crystal; space group; case; method; result
monoclinic NbOI2; C2; at a temperature of 300 K; r2SCAN+rVV10; "v_median of heat carriers along the axis of smallest κ 1.1 km/s; median heat-carrier lifetime in the least thermally conductive direction 65 ps"
CaBiSbO6; P-31c; at 600 K; r2SCAN meta-GGA; "v_median of heat carriers along the axis of smallest κ 1.5 km/s; median heat-carrier lifetime in the least thermally conductive direction 8.9 ps"
monoclinic NiBSe3; C2/m; at a temperature of 600 K; r2SCAN+rVV10; "median speed of the phonons responsible for heat conduction along the easiest heat-flow direction 2.8 km/s; median τ of heat-carrying phonons along the κ_max direction 24 ps"
orthorhombic HfY2O5; Pnma; at a temperature of 600 K; r2SCAN meta-GGA; "v_median of heat carriers along the axis of smallest κ 2.2 km/s; median heat-carrier lifetime in the least thermally conductive direction 9.5 ps"
GaAlS3; Cmc21; at 300 K; r2SCAN+rVV10; "v_median of heat carriers along the axis of smallest κ 1.9 km/s; median heat-carrier lifetime in the least thermally conductive direction 68 ps"
NiO2; P63mc; at 600 K; r2SCAN+U+rVV10; "median speed of the phonons responsible for heat conduction along the easiest heat-flow direction 4.6 km/s; median τ of heat-carrying phonons along the κ_max direction 11 ps"
monoclinic HfMnSe4; P2/m; at a temperature of 300 K; r2SCAN+rVV10; "v_median of heat carriers along the axis of smallest κ 1.2 km/s; median heat-carrier lifetime in the least thermally conductive direction 65 ps"
monoclinic Sc5CsS8; C2/m; at a temperature of 300 K; r2SCAN meta-GGA; "v_median of heat carriers along the axis of smallest κ 1.7 km/s; median heat-carrier lifetime in the least thermally conductive direction 19 ps"
tetragonal CrCuSr2O3S; P4/nmm; at a temperature of 300 K; r2SCAN meta-GGA; "median speed of the phonons responsible for heat conduction along the easiest heat-flow direction 1.9 km/s; median τ of heat-carrying phonons along the κ_max direction 2.2 ps"
monoclinic IrSbSe4; C2/m; at a temperature of 300 K; r2SCAN+rVV10; "median speed of the phonons responsible for heat conduction along the easiest heat-flow direction 2.1 km/s; median τ of heat-carrying phonons along the κ_max direction 24 ps"
BaCe2O4; Pnma; at 300 K; r2SCAN+U; "median speed of the phonons responsible for heat conduction along the easiest heat-flow direction 1.7 km/s; median τ of heat-carrying phonons along the κ_max direction 3.9 ps"
monoclinic PdSO4; C2/c; at a temperature of 600 K; r2SCAN meta-GGA; "median speed of the phonons responsible for heat conduction along the easiest heat-flow direction 2.4 km/s; median τ of heat-carrying phonons along the κ_max direction 8.8 ps"
monoclinic Pd2MnZn2O8; C2/m; at a temperature of 300 K; r2SCAN meta-GGA; "median speed of the phonons responsible for heat conduction along the easiest heat-flow direction 3.1 km/s; median τ of heat-carrying phonons along the κ_max direction 26 ps"
monoclinic Cr2InF6; C2; at a temperature of 300 K; r2SCAN+U; "v_median of heat carriers along the axis of smallest κ 1.1 km/s; median heat-carrier lifetime in the least thermally conductive direction 2.9 ps"
2H-WTe2; P63/mmc; at 300 K; r2SCAN+rVV10; "median speed of the phonons responsible for heat conduction along the easiest heat-flow direction 1.7 km/s; median τ of heat-carrying phonons along the κ_max direction 46 ps"
triclinic InAu2SbSe4; P1; at a temperature of 300 K; r2SCAN+rVV10; "median speed of the phonons responsible for heat conduction along the easiest heat-flow direction 1.0 km/s; median τ of heat-carrying phonons along the κ_max direction 8.9 ps"